{"compound": "orthorhombic Ag2MgTeS4", "space_group": "Imma", "method": "r2SCAN meta-GGA", "imaginary part of the interband dielectric function at 0.5 eV": 0.89, "imaginary part of the interband dielectric function at 0.75 eV": 4.6, "imaginary part of the interband dielectric function at 1 eV": 12, "imaginary part of the interband dielectric function at 1.25 eV": 14, "imaginary part of the interband dielectric function at 1.5 eV": 20, "imaginary part of the interband dielectric function at 2 eV": 19}
{"compound": "trigonal ZrNbHgC", "space_group": "P-3m1", "method": "r2SCAN meta-GGA", "imaginary part of the interband dielectric function at 3 eV": 13, "imaginary part of the interband dielectric function at 5 eV": 8.7}
{"compound": "rhombohedral PtCuZn6", "space_group": "R-3m", "method": "r2SCAN meta-GGA", "imaginary part of the interband dielectric function at 3 eV": 13, "imaginary part of the interband dielectric function at 5 eV": 5.6}
{"compound": "orthorhombic Hf3SnB", "space_group": "Cmcm", "method": "r2SCAN meta-GGA", "imaginary part of the interband dielectric function at 3 eV": 13, "imaginary part of the interband dielectric function at 5 eV": 10}
{"compound": "cubic CaNi7O12", "space_group": "Im-3", "method": "r²SCAN+U", "imaginary part of the interband dielectric function at 0.5 eV": 16, "imaginary part of the interband dielectric function at 0.75 eV": 14, "imaginary part of the interband dielectric function at 1 eV": 15, "imaginary part of the interband dielectric function at 1.25 eV": 11, "imaginary part of the interband dielectric function at 1.5 eV": 8.2, "imaginary part of the interband dielectric function at 2 eV": 7.0}
{"compound": "tetragonal Ba2Pd4CuSn3", "space_group": "P-4m2", "method": "r2SCAN meta-GGA", "imaginary part of the interband dielectric function at 0.5 eV": 74, "imaginary part of the interband dielectric function at 0.75 eV": 47, "imaginary part of the interband dielectric function at 1 eV": 23, "imaginary part of the interband dielectric function at 1.25 eV": 17, "imaginary part of the interband dielectric function at 1.5 eV": 13, "imaginary part of the interband dielectric function at 2 eV": 9.5}
{"compound": "hexagonal Hf3Zr3AlSb2", "space_group": "P-62m", "method": "r2SCAN meta-GGA", "imaginary part of the interband dielectric function at 3 eV": 14, "imaginary part of the interband dielectric function at 5 eV": 8.5}
{"compound": "tetragonal LaY2In9", "space_group": "P4/mmm", "method": "r2SCAN meta-GGA", "imaginary part of the interband dielectric function at 3 eV": 8.6, "imaginary part of the interband dielectric function at 5 eV": 7.3}